Task: estimate the PET-MAD-S 1.6+D3(BJ) (machine-learned potential) result for Bi4STeSe4 (Cm, No. 8).
Answer: volume 29.3 A^3/atom

Q: What does DFT-PBEsol give for a (001) slab of SnHfO4 (~10 Å thick, indexed on the ordered crystal's axes, outermost O replaced by Se)?
A: The conduction band minimum below the vacuum level is 6.12 eV.

Task: estimate the DFT-PBEsol result for neutral H at an interstitial site (H_i) in Ag3Pd2Mg3 (P-62m, No. 189) (simulation box of 24 atoms).
Answer: N(E) within ~0.4 eV of E_F 0.312 states/eV per atom

Q: What does DFT-r2SCAN give for the (11-20) facet of AgYSe2 (P-3m1, No. 164) (4.0 Å thick layer)?
A: The conduction band minimum below the vacuum level is 3.79 eV.